Calculated properties

TaW₃S₇Se (Cm, monoclinic) / GFN1-xTB (tight binding) / D(E) averaged from about 0.4 eV below to about 0.4 eV above E_F 0.385 states/eV per atom
(110) CoNi₂ surface (C2/c, monoclinic), d_slab = 10.6 Å / DFT-PBEsol / surface energy σ 2.94 J/m²
(112̄0) PdZnF₆ surface (R3̄, rhombohedral), d_slab = 7.5 Å / WC / conduction band minimum below the vacuum level 8.20 eV
BaMg₂AgIn (I4mm, tetragonal), silver-site zinc, dopant: Zn, 20% / hybrid DFT (HSE06) / D(E) averaged from about 0.4 eV below to about 0.4 eV above E_F 0.527 states/eV per atom
Ba₂SrMgO (P4/mmm, tetragonal), barium-site potassium, site fraction 1/12 / DFT (r2SCAN) / lattice parameter c 5.133 Å / ⟨d_NN⟩ (dopant site, 2-fold coordination) 3.084 Å / per-atom volume change ΔV/V_0 -0.056 %
TiTa2NbC4 (P4/mmm), neutral Nb-on-Ta antisite, 32-atom cell / HSE12 / D(E) averaged from about 0.4 eV below to about 0.4 eV above E_F 0.246 states/eV per atom
Fe2Ir9Rh (P4/mmm) / DFT (r2SCAN) (remark: doubtful: the cell may not be fully relaxed) / cell parameter a 3.782 Å / lattice parameter c 11.35 Å
Sc₄CSeS₂ (Cmmm, orthorhombic) / HISS / D(E) averaged from about 0.4 eV below to about 0.4 eV above E_F 0.234 states/eV per atom / isotropic shear modulus μ (Hill approximation) 85.13 GPa / Hill-averaged Young's modulus 205.0 GPa / ΔE_mix vs. Cmmm Sc₄CSe₃ and Cmmm Sc₄CS₃ -33.64 meV per atom / Poisson's ratio (Hill) 0.204 / speed of sound (longitudinal, polycrystalline) 7.455 km/s
HfZrSbAs (P-3m1), neutral As vacancy (next to 6 Hf), 32-atom cell / DFT (r2SCAN) / D(E) averaged from about 0.4 eV below to about 0.4 eV above E_F 0.466 states/eV per atom
(010) Cs₂AgCl₇ surface (I4/mmm, tetragonal), d_slab = 3.8 Å / HISS / conduction band minimum below the vacuum level 5.71 eV
CaMg5Ga2 (Immm) / DFT (r2SCAN) / computed energy gap 0.00 eV
K₂Na₃AuO₄ (C2/m, monoclinic), neutral sodium-site vacancy (site 1 of 2), 30-atom supercell / DFT (r2SCAN) / cell spin magnetic moment 1 μ_B / largest atomic spin magnetic moment 0.147 μ_B
NaTi₅Se₈ (C2/m, monoclinic), neutral selenium self-interstitial, 28-atom supercell / DFT (LDA) / D(E) averaged from about 0.4 eV below to about 0.4 eV above E_F 0.670 states/eV per atom
Al5As3Sb2 (Cm), Bi substituting for Sb (site 1 of 2), 1 in 6 / WC (remark: doubtful: it includes the strain energy of another functional's geometry) / substitutional energy 0.56 eV
ZB InP, indium-site beryllium, site fraction 1/16 / DFT (r2SCAN) / computed largest energy gap near the Fermi level 1.234 eV / computed energy gap between occupied and unoccupied states 0.000 eV; vs experimental value: InP (F-43m): band gap = 1.3 eV (p-type)
CdTa2O6 (C2/m) / DFT-PBEsol / isotropic shear modulus μ (Hill approximation) 49.57 GPa / Hill-averaged Young's modulus 130.2 GPa / Poisson's ratio (Hill) 0.313 / speed of sound (longitudinal, polycrystalline) 4.802 km/s / isotropic aggregate V_S 2.506 km/s / Θ_D (elastic) 352.1 K
ScAlTa₂O₈ (P1, triclinic) / DFT (r2SCAN) (remark: doubtful) / electron effective mass m* 2.68 m_e
V₂Pd₃Au₃ (Fmmm, orthorhombic) / DFT (r2SCAN) / D(E) averaged from about 0.4 eV below to about 0.4 eV above E_F 0.607 states/eV per atom / spin polarisation near the Fermi level 81.62 % / largest atomic spin magnetic moment 2.417 μ_B
Ti₂AlC MAX phase, aluminum-site tin, dopant: Sn, 12.5% / DFT (r2SCAN) / cell parameter a 3.066 Å / lattice parameter c 13.72 Å / ⟨d_NN⟩ (dopant site, 12-fold coordination) 2.991 Å / per-atom volume change ΔV/V_0 0.815 %
AgAlSTe (Cc) / hybrid DFT (HSE06) / average volume per atom 25.7 Å³/atom
(112̄0) Ni₂AuSn₄ surface (R3̄m, rhombohedral), d_slab = 6.3 Å / hybrid DFT (HSE06) / D(E) averaged from about 0.2 eV below to about 0.2 eV above E_F 0.444 states/eV per atom
YZrGe (I4/mmm, tetragonal) / DFT-PBEsol / elastic tensor component C33 184.8 GPa / elastic tensor component C44 58.53 GPa / Poisson's ratio (Hill) 0.286
Ag₂S₃ (Fdd2, orthorhombic) / hybrid DFT (HSE06) / computed direct gap E_g,dir 1.989 eV
SrI₂ (Pbca, orthorhombic) / HISS / computed energy gap 5.27 eV